[HSE06] CaBi2HfO6 in R3, -1.2% biaxial strain in the (0001) plane: atomic volume = 15.0 Å^3/atom
[GGA-PBEsol] BaZn2GaSn in Fmm2: atomic volume = 23.0 Å^3/atom
[PET-OMat-S+D3(BJ) (machine-learned potential)] orthorhombic MgZnGeO₄ in Imma, no. 74: lowest zone-center optical phonon frequency (negative if imaginary) = 139.5 cm^-1, κl,avg (300 K) = 16.07 W/(m·K), κl,avg (300 K, no isotope scattering) = 16.58 W/(m·K)
[GGA-PBEsol] orthorhombic ordered InP₀.₈Sb₀.₂ in Imm2, no. 44, -3.6% biaxial strain in the (100) plane: calculated smallest direct gap = 0.293 eV
[HSE06] wurtzite ZnO in P6₃mc, no. 186, +5.4% shear strain between [1-100] and [11-20]: calculated band-gap energy = 2.43 eV [lab value: unstrained ZnO (wurtzite, P63mc): band gap = 3.37 eV (bulk)]
[BEEF-vdW] hexagonal GaN, +3% biaxial strain in the (11-20) plane: total energy per atom referenced to zero strain = 22.81 meV/atom, average in-plane stress (tensile positive) = 10.09 GPa
[r²SCAN] PtAg in Fddd: unit-cell edge length a = 5.783 Å, lattice parameter b = 5.760 Å, cell parameter along the c axis = 7.753 Å, density ρ = 15.58 g/cm3, ⟨dNN⟩ = 2.814 Å, mean nearest-neighbour (NN) distance of platinum for a coordination number of 12 = 2.838 Å
[vdW-DF3-opt1] tetragonal KLi₄CuO₂Se in P4/mmm, no. 123: calculated smallest direct gap = 1.790 eV
[HSE06] tetragonal NaSr₂NSe in P4/mmm, no. 123: strong-absorption onset (α = 10 μm⁻¹) = 2.783 eV, reflectance (589 nm) = 17.41 %, n(589 nm) = 2.411, k at 589 nm = 0.204, n(193 nm) = 2.122, k at 193 nm = 1.242
[rVV10] orthorhombic Cu₂SnGeO₆ in Pmm2, no. 25 (remark: not the ground state; doubtful: two programs disagree under rVV10): atomic volume = 12.6 Å^3/atom
[GGA-PBEsol] cubic BeCd₃Se₄ in P-43m, no. 215: formation energy from the elements = -0.59 eV atom⁻¹
[DD-r2SCANH] YSeCl in F-43m, on the lattice of LaSeCl: calculated smallest direct gap = 3.957 eV, median photon energy hν for optical transitions = 6.735 eV